Calculated properties

| Formula | Space group | Case | experiment | Method | Remark | Result |
|---|---|---|---|---|---|---|
| CoTi | Pm-3m | on the lattice of CoAl | - | DFT (r2SCAN) | doubtful | max. atomic spin moment m$_s$ 1.176 Bohr magnetons |
| ZrN | P-6m2, hexagonal | - | ZrN (Fm-3m): density = 7.32 g/cm³ (theoretical density) | DFT (PBEsol) | - | calculated density 7.230 g/cm^3; average distance from each atom to its closest neighbor 2.304 Å; a 3.106 Å; c-axis length 2.893 Å; smallest separation between any zirconium atom and another atom 2.304 Å |
| Ga$_3$RhLa | I4mm, tetragonal | - | - | DFT (r2SCAN) | - | calculated density 7.579 g/cm^3; average distance from each atom to its closest neighbor 2.617 Å; a 4.331 Å; c-axis length 10.53 Å; avg. 1NN shell distance (Ga site) 2.610 Å |
| YLa$_3$N | Pm-3m, cubic | - | - | DFT (PBEsol) | without LO-TO splitting | top zone-centre optical mode 233 cm^-1 |
| BiSn$_5$Cu$_3$Au$_3$ | P3m1, trigonal | - | - | PET-OMAD-S (machine-learned potential) | - | single-crystal elastic constant C44 32.18 GPa; Poisson's ratio (Voigt–Reuss–Hill average) 0.353; speed of sound (longitudinal, polycrystalline) 3.360 km/s; aggregate shear-wave velocity V$_S$ 1.603 km/s; elastic-constant Debye temperature T$_D$ 195.3 K |
| Al8Se7S | Cm | - | - | MACE-MPA-0+D3(BJ) (machine-learned potential) | - | formation energy from the elements -0.69 eV per atom |
| Nb$_4$Pb$_3$Ba$_3$S$_{16}$ | C2/m, monoclinic | - | - | PET-OMat-S (machine-learned potential) | without LO-TO splitting | top zone-centre optical mode 461 cm^-1 |
| AuO$_2$ | Cmcm, orthorhombic | - | - | PBE+D3(BJ) | - | volume per atom 14.1 Å³ per atom |